First-principles data

When Bi₂ZrRb₂ in Ibam, no. 72 is calculated with r2SCAN+rVV10, the atomic volume is 44.6 A^3/atom.